Simulation summary

Formula  Symmetry  System  Theory  Energy of substitution [eV]
AgSn2Bi  P21/m  In substituting for Sn, 1 in 12  HSE06  -0.11